Calculated properties

In2Sr3Ge4 [#12], with the lattice vectors of Ba3In2Ge4 by DFT-r2SCAN → computed bandgap 0.00 eV
In3BN2Sb2 [Pm] by sX-LDA → computed bandgap 0.00 eV
In3As2Sb [#164] by DFT-HSE06 → computed bandgap 0.00 eV
Pt2Zr3Se10 [#12] by sX-LDA → computed bandgap 0.57 eV